Calculated properties

formula  symmetry  system  theory  result
MgPb2S3  P-3m1  -  DFT (PBEsol)  volume per atom 22.9 Å³ per atom
hexagonal PdIn intermetallic  P6/mmm  Cd(In) (site 2 of 2), 1 out of 18  HSE12s  N(E) within ~0.4 eV of E_F 0.353 states/eV per atom
orthorhombic Cs4Ag2PBi  Amm2  -  DFT (r2SCAN)  unit-cell parameter a 6.813 Å; lattice parameter b 11.47 Å; c 8.174 Å
cubic magnesium beryllium carbide (MgBeC)  F-43m  -  WC  hole effective mass m_h* harmonically averaged over directions 0.411 m0; E_mix (ref. Mg2C and Be2C, both Fm-3m) 230.8 meV atom⁻¹